Computed values

| formula | space group | theory | result |
|---|---|---|---|
| Au8Sn3(01-12) slab | R-3c | r2SCAN meta-GGA | surface energy 0.37 J/m² |
| Mn5Al6 | Immm | r2SCAN meta-GGA | shear modulus 75 GPa; Young's modulus 181 GPa |
| Cu7Si | P-6m2 | r2SCAN meta-GGA | volume 11.5 Å³ per atom |
| CrSiSe3 | R-3 | r²SCAN+rVV10 | bulk modulus 37 GPa |